Calculated properties

crystal, symmetry, system, theory, average distance between the defect N atom and 2 neighboring W atoms [Å], total spin magnetic moment [μB]
2H-WSe2, P63/mmc, "N on Se's site next to Ta on W's site, 2H polytype, at the measured lattice, charge 0, Cs symmetry", DFT (r2SCAN), 1.991, 0